First-principles data

Calculations on nickel atom replacing tungsten next to a missing sulfur atom in a free-standing 2H-WS2 monolayer with HSE06 (remark: such values missed their lab check) yield a (-/2-) defect level above the top of the valence band of 2.49 eV, a (-/2-) defect level below the bottom of the conduction band of -0.13 eV and an ε(-1/-2) vs. vacuum of -3.62 eV. Calculations on the second transition state in the aqueous oxidation of the Si-Ge bond of SiH(OH)2-GeH3 (a cluster model of SiGe) by H2O2 with HCl (3 further explicit waters, etchant at 1 mol/L, its parts already together, multistep oxidation; at this point: H transfer) with ωB97M-V/SMD//B3LYP-D4 yield a Si-Ge Wiberg bond order (bond to the leaving group) of 0.90, an IAO charge on the central Si atom of 1.22 e and a leaving-germanium IAO charge of 0.15 e. Calculations on a C atom (bonded to 2 H, N and C) of intact adsorbed HNEtMe on bare Ru(0001) (coverage 0.99 per nm²) with RPBE ΔSCF on r2SCAN+rVV10 geometries (remark: not checked against measurements) yield a core-level C 1s binding-energy shift (relative to C bonded to 2 H, N and C in gaseous HNEtMe, after adding the adsorbate-free surface's work function) of -0.67 eV. With HISS, we obtain for an Al vacancy in the interfacial region of pseudomorphic Al0.25Ga0.75N on GaN(0001) (1.0 Å into the Al0.25Ga0.75N from interface 2, the N face, (000-1), of GaN against Al0.25Ga0.75N, at a site bonded to 4 N, Fermi level at the VBM of GaN, against fcc Al) (remark: one site in one model; a broken-symmetry spin state; a hybrid's energy for a metal is a doubtful reference; not checked against measurements) a formation energy of the +1 charge state of 8.67 eV. Calculations on a freestanding Hf0.5Zr0.5O2 membrane with (101) faces and 5 cation layers, derived from the tetragonal P42/nmc polymorph (indexed with a = 3.6 Å, b = 3.6 Å, c = 5.2 Å, alternating Hf/Zr layers, coverage of 2 H2O per 45 Å² surface cell on each side) with r2SCAN on r2SCAN+rVV10 geometries (remark: the same calculation in r2SCAN+rVV10 missed its lab check; it may have no barrier to the lower form; only metastable) yield a surface energy (mean of both faces, relative to the crystal and free H2O at 0 K) of 0.26 J m-2. Calculations on Fe on Mg's site in MgZnSe2 (P-4m2) (an ordered alloy) with r2SCAN+rVV10 yield a distance between Fe and its nearest neighbor Se in the +1 charge state of 2.43 Å, a Fe displacement from the ideal lattice site, charge state +1 of 0.01 Å, a distance between Fe and its nearest neighbor Se in the 0 charge state of 2.47 Å, a Fe displacement from the ideal lattice site, charge state 0 of 0.00 Å, a distance between Fe and its nearest neighbor Se in the -1 charge state of 2.45 Å and a Fe displacement from the ideal lattice site, charge state -1 of 0.00 Å. Calculations on Hf on Si's site near the interface of Hf0.5Zr0.5O2/SiO2 on Si(001) (1.5 Å into the amorphous SiO2 from interface 2, the first interface of SiO2 with Hf0.5Zr0.5O2, at a site bonded to 4 O, Fermi level at the VBM of Si, against hcp Hf and Si) with r2SCAN (remark: one site in one model; not checked against measurements) yield a formation energy of the 0 charge state of -1.12 eV. With DD-PBE0 on HSE06 geometries, we obtain for Os on Al's site in alpha-Al2O3 (R-3c) (charge 0, spin 1/2, about C3 symmetry, nucleus: Al with 6 O at 1.85 to 1.97 Å, 2.81 Å from the atom with the most spin, mean of 3 alike) (remark: the isotropic part lacks core polarization) a ²⁷Al isotropic hyperfine coupling constant of 4.39 MHz and an axial part b of the aluminum-27 hyperfine interaction (A∥ = A_iso + 2b) of 0.69 MHz. With transition-state theory with Eckart tunneling on ωB97M-V//ωB97X-D3(BJ), we obtain for the gas-phase oxidative addition Ir(Me-amd)(CO) + H2 → IrH2(Me-amd)(CO) (Me-amd: N,N'-dimethylacetamidinate) (remark: this method missed its lab check on rates; in ωB97M-V at 300 °C it's limited by collisions, so only an upper bound; a lower saddle may exist; overstated, as the saddle lies below the reactants; may be far slower at low pressure) a log10(k∞/k_coll) at 100 °C of 0.0, a log10(k∞/k_coll) at 200 °C of 0.0, a log10(k∞/k_coll) at 300 °C of 0.0 and a log10(k∞/k_coll) at 400 °C of 0.0. Calculations on an In atom (bonded to 6 O; 3.52 Å from the defect) at interstitial H (charge -1; as H on metal; nearest metals In at 1.8 Å, Zn at 1.9 Å, Ga at 2.3 Å, In at 2.6 Å and In at 3.5 Å) in a-InGaZnO (In:Ga:Zn = 2:3:1) with HSE06 on r2SCAN geometries (remark: such values missed their lab check, which had only other elements; a learned potential made the glass; usually not the lowest form at this charge; includes a lasting rearrangement of the glass) yield a QCC C_Q for In-115 of 259 MHz. With RPBE on r2SCAN geometries, we obtain for Si substituted at the Ru position in non-crystalline Ru50Zr50 (unweighted average over sites) (remark: not checked against measurements; a learned potential made the glass; sites were chosen for an easy hop of the host's atom) a solute–vacancy binding energy for an adjacent Ru vacancy (positive = attraction) of -0.01 eV and a jump barrier into an adjacent ruthenium vacancy of 1.35 eV. With r2SCAN+rVV10 on rescaled r2SCAN geometries, we obtain for Cl in an interstitial position (Cl_i) in hexagonal vanadium(III) nitride (VN) (No. 187) (energetically most favorable site, Cl from gaseous Cl2 dislodges N and takes its place, 6 V and 9 N around Cl, host N moved off regular sites) (remark: not checked against measurements; the lowest interstitial has a host atom off its site, which may take a high barrier to reach; in the undisturbed crystal it would dissolve less, bind to vacancies much more strongly and perhaps move faster; the small cell strains the interstitial, raising its energy) an E_sol (no ZPE) of 8.56 eV and a solution energy with zero-point vibrational energy (ZPVE) evaluated at the r2SCAN level of 8.63 eV. Calculations on SiH2(CH3)2 + H2 → SiH3CH3 + CH4 (gas-phase protonolysis) with PBE0-D3(BJ)//ωB97X-D3(BJ) yield a reaction enthalpy ΔHr (298 K) of -14.7 kJ mol⁻¹. Calculations on a single added water, H₂O or 2OH, in amorphous In–Ga–O (In:Ga = 2:1 at.) (Fermi level at the conduction band minimum, against water vapour) with HISS (remark: a learned potential made the glass; not checked against measurements, and a related check on crystals missed; without dispersion) yield a standard deviation over near-void sites of the q = 0 formation energy, incorporated as two hydroxyl groups of 0.42 eV and a σ of the formation energy of the intact molecule over sites adjacent to voids (charge 0) of 0.60 eV. With binary-encounter-Bethe (BEB) theory on G0W0 levels//ωB97X-D3(BJ), we obtain for gaseous TiHCl2 (name: dichlorohydridotitanium) (remark: not checked against measurements) a Maxwellian electron-impact ionization rate coefficient at Te = 2 eV of 2.2e-16 m³/s, a Maxwellian electron-impact ionization rate coefficient at Te = 3 eV of 2.1e-15 m³/s, a Maxwellian electron-impact ionization rate coefficient at Te = 5 eV of 1.5e-14 m³/s and a Maxwellian electron-impact ionization rate coefficient at Te = 10 eV of 7.8e-14 m³/s. Calculations on one triplet O2 molecule in amorphous MgSiO3 network (at one cell's bottleneck, in a ring of 3 Mg, 2 Si and 5 O atoms, centred 1.54 Å from the nearest atom of the undisturbed glass, closest contact O to Mg 1.97 Å) with PBE0-D3(BJ) on r2SCAN+rVV10 geometries (remark: not checked against measurements; a learned potential made the glass; bonds of the glass change; the search can miss sites where the gas takes an electron or reacts; the gas is partly an ion, which semilocal DFT favours; a lower path may be missing) yield an energy barrier for permeation from the gas phase to the highest saddle point on the most favourable path through the glass of 3.36 eV and a bottleneck energy of the easiest diffusion path through the glass, relative to the most stable site of 3.13 eV. Calculations on Fe substituting for Al (FeAl) in CuAu-ordered Ga0.5Al0.5As (No. 115) (chemically ordered alloy) with r2SCAN yield a distance between Fe and its nearest neighbor As in the 0 charge state of 2.42 Å, a Fe displacement from the ideal lattice site, charge state 0 of 0.01 Å, a distance between Fe and its nearest neighbor As in the -1 charge state of 2.42 Å and a Fe displacement from the ideal lattice site, charge state -1 of 0.01 Å. With rev-vdW-DF2, we obtain for an ordered monolayer of the alkyne C6H10 (R-C≡CH → RCC* + ½ H2, R = butyl) on bare Au(111) (4.58 molecules per nm², 1 per cell) (remark: not checked against measurements; without the herringbone reconstruction) a per-molecule reaction energy ΔEr (from the uncoated surface and gaseous reactant, ΔEr < 0 favorable) of -0.08 eV, a grafting energy per unit area from the vapour onto the ungrafted surface (negative = favourable) of -0.4 eV/nm² and a work function of the bare surface of 5.44 eV. With r2SCAN+rVV10, we obtain for the band of the Si-H stretch of SiH bonded to three Ir (one mode per cell) at the reacting site after the step SiH2Cl* → SiH2* + Cl* (earlier: SiH2Cl2 dissociates at its bond to Cl) on bare Ir(111) (1.0 nm² cell) (remark: not checked against measurements; one H had left the Si atom beforehand, which the equation doesn't show; the product may have lower forms) an absolute IR intensity A per cell (E-field perpendicular to the surface) of 25 km/mol. With r2SCAN ΔSCF on r2SCAN+rVV10 geometries, we obtain for an N atom (bonded to 2 C and Hf, and to Si of the surface; one of 2 alike) of intact adsorbed Hf(NMe2)4 on bare (10-10)-oriented β-Si3N4 surface (coverage = 0.76/nm2) (remark: its lab check passed, but had no case like this; at best metastable, as a reacted form is lower; a bond of the surface opens) a N 1s binding energy (referenced to the vacuum level of the adsorbate-free surface, calibrated to one measured line) of 406.03 eV, a N 1s chemical shift referenced to the substrate's own N 1s line of 2.52 eV, an initial-state term of ΔEB(N 1s) relative to the substrate line of 2.29 eV and a final-state relaxation term in BE(N 1s) − BE(substrate N 1s) of 0.23 eV. With r2SCAN+rVV10 on rescaled r2SCAN geometries, we obtain for Cl in an interstitial position (Cl_i) in cubic metallic silver (Ag) (No. 225) (Cl absorbed from Cl2 gas into its preferred site, coordinated to 6 Ag) (remark: not checked against measurements) an E_sol (no ZPE) of 2.03 eV and a solution energy with zero-point vibrational energy (ZPVE) evaluated at the r2SCAN level of 2.06 eV. Calculations on Be substituting for Si (BeSi) in 4H-carborundum (4H polytype, charge 0, spin 1, on the hexagonal site of Si, about Cs symmetry, nucleus: Si with 4 C at 1.87 to 1.90 Å, 1.87 Å from the atom with the most spin, mean of 2 alike, the higher in isotropic coupling's size of 2 such) with r2SCAN on HSE06 geometries yield an atomic spin population (Voronoi partitioning) of 0.004 electrons. With binary-encounter-Bethe (BEB) theory on G0W0 levels//ωB97X-D3(BJ), we obtain for gaseous RuBr2(CO)2 (name: dibromodicarbonylruthenium) (remark: not checked against measurements) an electron-impact total ionization cross section (TICS) at 70 eV of 19.6 Å², an electron-impact total ionization cross section (TICS) at 100 eV of 19.0 Å², an electron-impact total ionization cross section (TICS) at 200 eV of 15.2 Å², an electron-impact total ionization cross section (TICS) at 500 eV of 8.99 Å² and an electron-impact total ionization cross section (TICS) at 1000 eV of 5.48 Å². With r2SCAN on HSE06 geometries, we obtain for the As-As pair (AsGe–AsGe) in rutile germanium(IV) oxide (No. 136) (charge +1, spin 1/2, about C2v symmetry, nucleus: Ge with 6 O at 1.86 to 1.91 Å, 3.44 Å from the atom with the most spin, mean of 2 alike) (remark: this charge is never the stable one) a germanium-73 quadrupole coupling constant (QCC) of 16.4 MHz and an atomic spin population (Voronoi partitioning) of 0.006 electrons. Calculations on a single C atom inserted into amorphous Ru70Ta30 (in one cell, at the highest saddle of the easiest endless path, with nearby atoms Ru 1.97, Ru 2.05, Ru 2.08, Ta 2.13, Ru 2.15, Ru 2.36 Å away, without zero-point energy) with PBEsol on rescaled r2SCAN geometries (remark: not checked against measurements; for H in metallic glasses such barriers are mostly above the measured ones; a learned potential made the glass) yield a permeation activation energy E_perm per atom, with bulk diamond as carbon reference of 1.08 eV and a diffusivity activation energy (Ea) of 1.07 eV. With DD-r2SCAN, we obtain for the C-F pair (C_Si–F_i) in diamond cubic elemental silicon (total magnetization (μB): 0 for q = +1, 1 for q = 0) (remark: one charge is never the lowest (negative U); such values missed their lab check) a ΔE_rel at q = +1, initial geometry q = 0 of 0.24 eV, a HR factor, q = +1, starting at the q = 0 geometry of 7.1, an effective phonon energy ħΩ in charge state +1, along the +1/0 configuration coordinate of 34 meV, an effective phonon energy ħΩ in charge state 0, along the +1/0 configuration coordinate of 24 meV and a PL band width W(0 K) for hole capture by the 0 state of 0.22 eV. With r2SCAN ΔSCF on r2SCAN+rVV10 geometries, we obtain for a surface O atom (bonded to H and Si, and to Ni of the adsorbate; donating an H bond to O; 0.1 Å below the adsorbate-free surface's top heavy atom) beside the adsorbed product of the step O-Ni(acac)* + N2H4 → O-Ni(NHNH2)* + Hacac (earlier: Ni(acac)2 binds at O-H and loses acac as Hacac) on α-cristobalite SiO2(101) with 4.9 single silanols per nm² (coverage 0.61 per nm²) (remark: its lab check passed, but had no case like this; the product may have lower forms) an O 1s binding energy (referenced to the vacuum level of the adsorbate-free surface, calibrated to one measured line) of 539.47 eV, an O 1s chemical shift referenced to the substrate's own O 1s line of 1.50 eV, an initial-state term of ΔEB(O 1s) relative to the substrate line of 1.34 eV and a final-state relaxation term in BE(O 1s) − BE(substrate O 1s) of 0.16 eV. With r2SCAN, we obtain for an S atom replacing Si at the coincident-lattice interface between tetragonal MoSi2(110) and the (001) face of TiN (Γ = 1/1.06 atoms/nm², 6:12 interface supercell, twisted by 1.7°, TiN lattice strained 2.7% and -3.8%) (remark: this method missed its lab check; an idealized interface, with no sites tried inside the TiN) a change in Griffith work of interfacial separation per solute atom (Rice-Wang, negative if embrittling), solute on the MoSi2 fracture surface of -1.10 eV and a shift in the work of separation per unit interface area due to segregation, for cleavage leaving the solute on MoSi2 of -0.17 J m-2. With r2SCAN+rVV10, we obtain for the etch step (*Ge)2(*GeH)Ge(OH) + HF(g) + HF(g) → (*Ge)2GeF(OH) + *GeH2 + HF(g) (HF breaking the Ge-Ge dimer bond, with a second HF as the proton's relay) on OH/H-terminated Ge(100)-(2×1) (one of each per dimer, all OH on one side of the row) (at the Ge coordinated before reaction to one O (1.80 Å) and three Ge (2.44, 2.45, 2.51 Å), the 2.51 Å bond breaking, 1.28 nm² cell) (remark: this method missed its lab check on barriers; the relay never takes the proton) a barrier height ΔE‡ above the adsorbed pre-reaction complex of 1.75 eV, a saddle-point energy relative to the separated-reactant asymptote of 0.05 eV and an activation barrier in the backward direction from an intermediate of 1.52 eV. Calculations on a 6-atom Co cluster on TiN(111), with a full layer of O in the places of the next N, and H on one O in three (lowest form found, unreacted with the surface) with r2SCAN+rVV10 (remark: this method missed its lab check; a larger cell may hold a lower, longer shape; rests on an intact structure that is metastable against reacting with the surface; an idealized termination) yield a binding energy per atom relative to isolated adatoms (positive = bound) of 1.17 eV, a reaction energy for cluster(N) → cluster(N−1) + isolated adatom, all adsorbed of 2.06 eV, an Eb/n relative to isolated gas-phase atoms (positive = bound) of 2.95 eV, a fragmentation energy into adsorbed clusters of 4 and 2 atoms of 2.82 eV and a fragmentation energy into adsorbed clusters of 3 and 3 atoms of 2.96 eV. With PBEsol (partly with r2SCAN force constants) + T-matrix and Boltzmann transport, we obtain for Zn on In's site in bixbyite In2O3 (Ia-3) (C2-symmetric In site, neutral, 1 unpaired electron, 1e20 defects/cm³) (remark: the same calculation in r2SCAN missed its lab check; leaves out scattering by the defect's spin or reorientation; the change in the bonds probably reaches beyond the atoms calculated; sensitive to a small gap between the defect's levels) a mode-averaged phonon-defect scattering rate at 0.5 THz with only the interatomic force constants (IFCs) perturbed of 0.036 ns⁻¹, a mode-averaged phonon-defect scattering rate at 1 THz with only the interatomic force constants (IFCs) perturbed of 0.52 ns⁻¹, a mode-averaged phonon-defect scattering rate at 1.5 THz with only the interatomic force constants (IFCs) perturbed of 2.6 ns⁻¹, a mode-averaged phonon-defect scattering rate at 2 THz with only the interatomic force constants (IFCs) perturbed of 9.2 ns⁻¹, a mode-averaged phonon-defect scattering rate at 3 THz with only the interatomic force constants (IFCs) perturbed of 51 ns⁻¹ and a mode-averaged phonon-defect scattering rate at 4 THz with only the interatomic force constants (IFCs) perturbed of 49 ns⁻¹. Calculations on an ordered monolayer of the alcohol C8H18O (R-OH → RO* + ½ H2, R = octyl) on Pt(111) (clean surface) (surface density 4.28 molecules per nm², 2 in each cell) with r2SCAN+rVV10 on rev-vdW-DF2 geometries (remark: this kind of calculation missed its lab check; such changes were mostly too negative) yield a work-function modification Δϕ due to the coating of -1.33 eV.